cubic double perovskite ScPb₂TaO₆ by TPSS => volume 13.6 Å³ per atom
Ag₂CdSiTe₄ (space group Aem2) by r²SCAN => volume 31.9 Å³ per atom